Fe3Si2O5(OH)4 (P31m): calculated and measured properties

### Density
| source | value | notes |
|---|---|---|
| r2SCAN+U | 3.31 g/cm³ | calculated |
| lab | 3.15 g/cm³ | greenalite, calculated from X-ray cell |